Simulation summary

Sn3PO4F3 in R3, #146, neutral vacancy on the O sublattice (V_O), site 9b at 0.09 0.94 0.94, O-rich
functional: DFT (r2SCAN)
defect formation energy: 4.33 eV